Computed values

[r²SCAN] B20 MnSi (P213): formation energy from the elements = -0.33 eV per atom; vs experiment: formation enthalpy = -58.8 kJ/mol (298 K)
[r²SCAN] Gd4PdO7 (C2/m): shear modulus of elasticity = 57 GPa, Young's modulus = 151 GPa
[r²SCAN] VFe4Co (P4/mmm, no. 123): density ρ = 7.78 g/cm³, energy relative to competing phases = 20 meV/atom, cohesion energy = 4.81 eV per atom, DOS(EF) = 0.50 per eV per atom
[r²SCAN+rVV10] YbCrSb (P4/nmm, no. 129): density ρ = 8.25 g/cm³, energy relative to competing phases = 76 meV/atom, cohesion energy = 3.62 eV per atom, DOS(EF) = 0.42 per eV per atom
[r²SCAN+rVV10] Cu2MnHfS4 (Pna2_1, no. 33): maximum magnetic moment on an individual atom = 4.20 Bohr magnetons, magnetic polarization J = 0.00 T, energy by which FM order is favored over the best competing order = -28 meV per magnetic atom
[r²SCAN] Sr2La2O5 (Cmcm): formation energy from the elements = -3.31 eV per atom
[r²SCAN] Mn2PbAs2 (I4/mmm): maximum magnetic moment on an individual atom = 3.86 Bohr magnetons, magnetic polarization J = 0.00 T, absolute spin polarisation at the Fermi level = 0.00 %, energy by which FM order is favored over the best competing order = -295 meV per magnetic atom
[r²SCAN+rVV10] BiSi2O4 (P1, no. 1): density ρ = 4.51 g/cm³, energy relative to competing phases = 60 meV/atom, cohesion energy = 5.93 eV per atom, DOS(EF) = 0.02 per eV per atom
[r²SCAN+rVV10] Bi4Te5 (P2_1/m, no. 11): density ρ = 7.78 g/cm³, energy relative to competing phases = 11 meV/atom, cohesion energy = 2.76 eV per atom, DOS(EF) = 0.01 per eV per atom
[r²SCAN+U] BaFe4O7 (Pmmn, no. 59): density ρ = 4.90 g/cm³, energy relative to competing phases = 43 meV/atom
[r²SCAN] (211)-oriented Heusler Rh2MnSi surface: surface energy γ = 1.96 J/m^2
[r²SCAN] Ba2La3Ti2Nb2O15 (P-3c1): volume = 13.4 Å³/atom
[r²SCAN+rVV10] HfGeF8 (P6222): net magnetization = 0.00 μ_B/atom
[r²SCAN+U] Fe3CrO6 (Ia-3, no. 206): E(lowest collinear) − E(noncollinear) = 4.9 meV per magnetic atom, frozen-geometry noncollinear (NCL) energy gain = 6.8 meV per magnetic atom, energy lowering from the most stable planar or collinear to a non-coplanar spin structure = 1.8 meV per magnetic atom, stabilization energy of the most stable spin configuration found, collinear or not, relative to the trial's own configuration = 4.9 meV per magnetic atom, angle between the nearest non-collinear spins = 144 degrees, m_net per magnetic atom (spins free to rotate) = 0.00 Bohr magnetons
[r²SCAN] Sn5Si (R-3m, no. 166): formation energy from the elements = 0.28 eV per atom
[r²SCAN] TcNiSi2 (Pnma, no. 62): calculated Eg = 0.00 eV
[r²SCAN+rVV10] ZnB4Sb3 (P1): density ρ = 5.48 g/cm³, energy relative to competing phases = 78 meV/atom, cohesion energy = 4.35 eV per atom, DOS(EF) = 0.12 per eV per atom
[r²SCAN] Be4Ge5As6Po (F-43m, no. 216): calculated direct band gap = 0.34 eV
[r²SCAN+rVV10] Mg4(BH4)(BO3)2F (P2): density ρ = 1.72 g/cm³, energy relative to competing phases = 84 meV/atom, cohesion energy = 5.08 eV per atom
[r²SCAN] Sc2Be3SiC4 (P-3m1, no. 164): bulk modulus B = 200 GPa
[r²SCAN] TlZr2O2 (I4/mmm, no. 139): shear modulus of elasticity = 65 GPa, Young's modulus = 168 GPa
[r²SCAN] NaTcO(AsO4) (Pnma, no. 62), (112) face (remark: may be polar): surface energy γ = 0.72 J/m^2
[r²SCAN+U, by a search for non-collinear orders] manganous oxide (P4_2/mnm, no. 136): net magnetic moment (non-collinear calculation) = 0.00 μB per formula unit
[a test of r²SCAN+U's magnetic order (no splitting calculated)] Ag2Mn3(P2O7)2 (P-1, no. 2): average altermagnetic spin splitting (HSE06) = 0.000 eV